Calculated properties

crystal	space group	method	result
Sr₄Pt₂Cu	R-3m	r²SCAN	average net Bader charge per Sr atom 1.26 e; average net Bader charge per Pt atom -2.08 e; average net Bader charge per Cu atom -0.88 e
Pd₂Sn₄Sb	R-3m	r²SCAN	magnitude of e²qQ/h at the Sb site 172 MHz; highest ν_NQR(Sb) 51.7 MHz
Y₂ZrIn₃	P4/mmm	r²SCAN	electronic DOS at the Fermi energy 0.67 per eV per atom
Ti₃Ni₃Pt₂	Pmmm	r²SCAN	reflectance at 450 nm 59 %; reflectance at 550 nm 58 %; reflectance at 633 nm 60 %; reflectance at 650 nm 60 %
Eu(OH)F	C2/m	r²SCAN	formation energy -2.67 eV atom⁻¹
(NHXeSF₅)(AsF₆)	P-1	r2SCAN+rVV10	4s orbital population per As atom (occupied states) 0.6; As 4s-band center vs. VBM (occupied states) -9.48 eV; 4p orbital population per As atom (occupied states) 0.9; As 4p-band center vs. VBM (occupied states) -5.67 eV; 2p orbital population per N atom (occupied states) 3.7; N 2p-band center vs. VBM (occupied states) -3.21 eV
SnCl4·8H2O	C2/c	r2SCAN+rVV10	average volume of tin atoms by Bader partitioning 11.5 Å³; average volume of oxygen atoms by Bader partitioning 17.7 Å³; average volume of hydrogen atoms by Bader partitioning 1.8 Å³; average volume of chlorine atoms by Bader partitioning 32.2 Å³
U4RuPt	P1	r²SCAN	6d orbital population per U atom (occupied states) 2.7; occupied U 6d band centre relative to EF -2.54 eV; 5f orbital population per U atom (occupied states) 3.0; occupied U 5f band centre relative to EF -1.00 eV; 4d orbital population per Ru atom (occupied states) 7.0; occupied Ru 4d band centre relative to EF -2.62 eV
C₁₀H₈CaF₄O₆	C2/c	r2SCAN+rVV10	electron effective mass for density of states calculations 3.5 m_0; effective conduction band density of states (300 K) 1.7e+20 cm⁻³; gap to the next-higher conduction band 0.11 eV; hole DOS effective mass 18 m_0; effective density of states in the valence band at 300 K 2e+21 cm⁻³; energy separation ΔE to the next valence band 0.00 eV
Na₄MgGe₂Se₆	C2	r2SCAN shifted to the HSE06 gap	index of refraction at 589 nm along a principal axis tilted 31° from a 2.40; refractive index n for 589 nm light polarised at 14° to the c axis 2.46; refractive index n along [010] at λ = 589 nm 2.53
Li3CeTe3	R-3	r2SCAN+rVV10	electron effective mass for density of states calculations 33 m_0; effective conduction band density of states (300 K) 4.7e+21 cm⁻³; energy difference from the first conduction band to the next with the same spin 0.00 eV; hole DOS effective mass 33 m_0; effective density of states in the valence band at 300 K 4.7e+21 cm⁻³; separation of the two highest valence bands in the VBM spin channel 0.79 eV
Ta2NiAl	P4mm	r²SCAN	electronic DOS at the Fermi energy 0.56 per eV per atom
Na₆TlF₁₂	R-3	r²SCAN	total spin magnetic moment with spin-orbit coupling 3.00 μB per formula unit
ZnSnF₄	P-1	r²SCAN	hole effective mass mh* at 11° from [010] 0.83 m_0; mh* (9° from a) 1.8 m_0; hole effective mass at 9 degrees from the direction perpendicular to the ab plane 13 m_0
La₃ZnAl₃	C2/m	r²SCAN	magnetisation μ0M 0.025 T; spin polarisation P(EF) 23 %
K₆SrCl₈	Fm-3m	HSE06	calculated band gap Eg 6.69 eV
La₃Pd₅	Cmcm	r²SCAN	nearest-neighbour spacing d(Pd–Pd) 2.77 Å; minimum lanthanum–palladium bond distance d_min 2.88 Å
InSbS₄	P2/m	r2SCAN+rVV10	me* 0.62 m_0
Cu₂AuAl₂	C2/m	r²SCAN	V/N 13.9 Å³ per atom
CaPtZnGe₂	I-4m2	r²SCAN	real permittivity ε′ at 633 nm 3.0; imaginary part of the dielectric function at 633 nm 14
Cs₂AgI	Cmcm	r2SCAN+rVV10	V/N 50.1 Å³ per atom
C₁₂H₂₀N₂O₆	P-1	r2SCAN+rVV10 shifted to the HSE06 gap	index of refraction at 589 nm along a principal axis tilted 54° from a 1.51; index of refraction at 589 nm along a principal axis tilted 43° from a 1.65; refractive index n for 589 nm light polarised at 35° to the c axis 1.70
PuMgBe₂H₈	P-3	r²SCAN	6d orbital population per Pu atom (occupied states) 1.7; occupied Pu 6d band centre relative to EF -6.45 eV; 5f orbital population per Pu atom (occupied states) 5.8; occupied Pu 5f band centre relative to EF -0.76 eV; 1s orbital population per H atom (occupied states) 1.1; occupied H 1s band centre relative to EF -6.39 eV
Y₄SiBiSe₂	P2/m	r2SCAN+rVV10	spectral extent of optical hyperbolicity 0.03 eV; avg. Im ε_inter for λ from 800 to 2500 nm 3.2